First-principles data

Q: What does r2SCAN+rVV10 give for fcc Ag (111) on hexagonal LaSeF (0001), fit 2 (remark: this method failed a lab check: work of separation)?
A: The work of separation is 0.776 J/m².

Q: What does r2SCAN+rVV10 give for tetragonal Sn (100) on cubic Ti$_{2}$C (100)?
A: The work of separation is 2.47 J/m², the shortest distance across is 2.40 Å and the contact potential is 0.177 eV.

Q: What does r2SCAN+rVV10 give for hexagonal Mg (0001) on C15 NdPt$_{2}$ (110), fit 2?
A: The work of separation is 2.76 J/m², the shortest distance across is 2.55 Å and the contact potential is 0.244 eV.

Q: What does r2SCAN+rVV10 give for hexagonal Mo$_{2}$GaC (0001) on rhombohedral Th$_{3}$N$_{4}$ (0001) (remark: this method failed a lab check: work of separation)?
A: The work of separation is 2.97 J/m².

Q: What does r2SCAN+rVV10 give for TaN (10-11) [P-6m2] on orthorhombic MoP$_{2}$ (111), fit 2?
A: The work of separation is 3.82 J/m², the shortest distance across is 2.49 Å and the contact potential is -0.653 eV.

Q: What does r2SCAN+rVV10 give for hexagonal YGa$_{2}$ (0001) on rhombohedral Sb (0001), fit 2?
A: The work of separation is 1.79 J/m², the shortest distance across is 3.15 Å and the contact potential is -0.999 eV.

Task: estimate the r2SCAN+rVV10 result for cubic LaRh$_{2}$ (110) on tetragonal InGaSb$_{2}$ (100) [zincblende (110)], fit 2 (remark: this method failed a lab check: work of separation).
Answer: work of separation 2.27 J/m²

Q: What does r2SCAN+rVV10 give for bcc W (110) on hexagonal MgTe (10-10), fit 3 (remark: this method failed a lab check: work of separation)?
A: The work of separation is 1.50 J/m².